First-principles data

According to r2SCAN+U, Mn₂Pt₂O₇ (Fd3̄m) (for T = 600 K) has a cubic forces at classical thermal displacements percent of harmonic of 17, a four phonon percent of heat carrying phonons scattering of 11 and a tunnelling percent of conductivity of 17.